Compound  Space group  Case  Theory  Remark  Result
tetragonal Zn$_{2}$Ni$_{9}$Sb  P4/mmm, No. 123  -  PBEsol  -  N(E) within ~0.4 eV of E$_{F}$ 1.060 states/eV per atom; spin polarization ratio near the Fermi energy -29.62 %; highest spin magnetic moment among all atomic sites 0.429 μB
hexagonal V$_{3}$Ta$_{4}$  P6/mmm, No. 191  neutral Ta vacancy (14-fold site), 28-atom host supercell  rev-vdW-DF2  -  N(E) within ~0.4 eV of E$_{F}$ 1.117 states/eV per atom
tetragonal GaMoNbTi  P4mm, No. 99  Pb on the Ga site, 1 of 8 replaced  r2SCAN+SOC  -  N(E) within ~0.4 eV of E$_{F}$ 0.486 states/eV per atom
tetragonal Ag$_{5}$Pt$_{3}$  P4/mmm, No. 123  -  PBEsol  doubtful  N(E) within ~0.4 eV of E$_{F}$ 0.729 states/eV per atom
CrIr  P-6m2  Rh substituting for Ir, 1 in 18  r2SCAN  -  N(E) within ~0.4 eV of E$_{F}$ 0.903 states/eV per atom
tetragonal AlZn$_{3}$Pt$_{4}$Sr$_{2}$  P$\bar{4}$m2, No. 115  Cu on the Pt site (site 2 of 3), with 12.5% copper  LDA  -  N(E) within ~0.4 eV of E$_{F}$ 0.390 states/eV per atom
tetragonal CuAu$_{2}$  I4/mmm, No. 139  Hg on the Au site, 1 of 18 replaced  HSE06  -  N(E) within ~0.4 eV of E$_{F}$ 0.229 states/eV per atom
Hf3NbS8  P-3m1  As substituting for S (site 3 of 4), 1 in 24  r2SCAN  -  N(E) within ~0.4 eV of E$_{F}$ 0.337 states/eV per atom
hexagonal niobium(II) sulfide (NbS)  P$\bar{6}$m2, No. 187  Fe on the Nb site, with 12.5% iron  HSE06  -  N(E) within ~0.4 eV of E$_{F}$ 0.430 states/eV per atom; spin polarization ratio near the Fermi energy -4.84 %; total spin magnetic moment of the cell 3.665 μB; highest spin magnetic moment among all atomic sites 3.290 μB
MgSn2  R32  -  LDA  doubtful  N(E) within ~0.4 eV of E$_{F}$ 0.415 states/eV per atom
tetragonal Ga$_{5}$Co  I4/mcm, No. 140  neutral B interstitial, 24-atom host supercell  r2SCAN+rVV10  -  N(E) within ~0.4 eV of E$_{F}$ 0.219 states/eV per atom
hexagonal Bi$_{5}$La$_{3}$Mg  P6$_{3}$/mcm, No. 193  Ge on the Bi site (8-fold site), 1 of 20 replaced  vdW-DF2  -  N(E) within ~0.4 eV of E$_{F}$ 0.643 states/eV per atom
triclinic GaPt$_{2}$Ca$_{2}$  P$\bar{1}$, No. 2  Al on the Ga site, 1 of 6 replaced  AM05  -  N(E) within ~0.4 eV of E$_{F}$ 0.357 states/eV per atom
tetra-auricupride (CuAu)  -  Pt on the Cu site, 1 of 16 replaced  HISS  -  N(E) within ~0.4 eV of E$_{F}$ 0.219 states/eV per atom
monoclinic Ni$_{5}$Co$_{3}$Ge$_{8}$  Pm, No. 6  Sb on the Ge site (site 2 of 8), 1 of 16 replaced  HSE06  -  N(E) within ~0.4 eV of E$_{F}$ 0.231 states/eV per atom
orthorhombic Sc$_{4}$CSe$_{3}$  Cmmm, No. 65  neutral C vacancy, 32-atom host supercell  r2SCAN  -  N(E) within ~0.4 eV of E$_{F}$ 0.406 states/eV per atom